Simulation summary

RPBE predicts that an unsaturated bond on a Si atom bonded to three other Si atoms, close to the interface of HfO2 on Si(001) (0.6 Å into the Si from interface 1, the upper (001) face of Si against HfO2, total charge 0, reaction: Si-F + H2O → Si-OH + HF) (remark: one path at one site in one model; the bonds that change differ from those named; an end point may not be fully relaxed; not checked against measurements) has an energy of the initial state relative to the neutral passivated site alone and H2O in the gas of 0.76 eV and an energy of the transition state relative to the neutral passivated site alone and H2O in the gas of 1.45 eV.